With MACE-MPA-0 (machine-learned potential), we obtain for ZnNiSc₂ [P4/mmm, no. 123] a volume of 17 Å³ per atom.

Calculations on Ru₄NiCo₃ [Im3̄m, no. 229] with DFT (r2SCAN) yield an energy of formation of 0.2 eV per atom.

With DFT-LDA, we obtain for CoV [Pm3̄m, no. 221] a net moment of 0.8 μB per atom.

Calculations on Ca₂Ge₃O₈ [C2/m, no. 12] with DFT (PBEsol) (remark: doubtful) yield a hole mass (harmonic mean over directions) of 2.416 m_e.

With DFT (r2SCAN), we obtain for In₅As₄Sb [Imm2, no. 44] a density of 5.554 g/cm³, a mean distance to the nearest neighbour of 2.662 Å, a lattice constant a of 4.386 Å, a lattice constant b of 21.93 Å, a lattice constant c of 6.190 Å and a mean distance from the In site to its 4 nearest neighbours of 2.686 Å.

With SCAN, we obtain for CdAl4As4Se [R3m] (remark: doubtful: it includes the strain energy of another functional's geometry) an energy of formation of -0.6 eV per atom.

With PBEsol+SOC, we obtain for ε-tetramanganese nitride (under an applied pressure of 3 GPa) a net moment of 2.2 μB per atom. In the lab, Mn4N (Pm-3m) at ambient pressure shows a saturation moment per atom of 0.2 μB.

With PET-MAD-S 1.6 (machine-learned potential), we obtain for AlGa₂InAs₄ [Pmm2, no. 25] a mean lattice thermal conductivity at 300 K of 20.43 W/(m K) and a mean lattice thermal conductivity at 300 K with a single isotope of each element of 20.61 W/(m K).

With rVV10, we obtain for Ge₂TeSe₄S₂ [C2, no. 5] (-3% axial strain along [010] at fixed cross-section) (remark: without LO-TO splitting) a top optical phonon of 296 cm⁻¹.

With hybrid DFT (HSE06), we obtain for Y₂La₄O₉ [P3m1, no. 156] (remark: doubtful: it includes the strain energy of another functional's geometry) an energy of formation of -3.5 eV per atom.

Calculations on Pt₂TiS₃Se₃ [Cm, no. 8] (-0.75% biaxial strain parallel to (001)) with rVV10 (remark: without LO-TO splitting) yield a top optical phonon of 381 cm⁻¹.

Calculations on Pd₂LaSrAs₂ [P3̄m1, no. 164] with DFT (PBEsol) yield a volume of 22 Å³ per atom.